DFT results

| Compound | System | Method | Effective coordination number of Ce | Mean interatomic distance from Ce to its bonded neighbors [angstrom] | Effective coordination number of O | Mean interatomic distance from O to its bonded neighbors [angstrom] |
|---|---|---|---|---|---|---|
| Si,Ce co-doped antipolar orthorhombic Pbca Hf0.5Zr0.5O2 with 3.12% Si and 3.12% Ce on the cation sites | stress-free, Hf15Zr15SiCeO64 SQS supercell, one configuration | r2SCAN+rVV10 | 6.7 | 2.255 | 3.3 | 2.119 |
| tetragonal (P42/nmc) Hf0.5Zr0.5O2 with Ge on 3.12% of the cation sites and Ce on 3.12% of the cation sites | stress-free, one quasi-random Hf15Zr15GeCeO64 cell | r2SCAN+rVV10 | 7.7 | 2.297 | 3.2 | 2.126 |